amorphous hydrogenated silicon with 10 at.% hydrogen content (simulated as H₁₂Si₁₀₈), reaction Si-Si + H2S → Si-SH + H-Si of one molecule with one Si-Si bond, at one 2.41 Å bond picked as typical, with the attacked Si bonded to 4 Si, and the leaving Si to 4 Si at angles of 90°, 107° and 118° to the bond, in the product by r2SCAN+rVV10 (remark: a learned potential made the glass) => distance from the attacked Si to the leaving Si 3.48 Å, distance from the attacked Si to the molecule's S 2.17 Å, distance from the molecule's S to the transferred H 4.40 Å, distance from the leaving Si to the transferred H 1.51 Å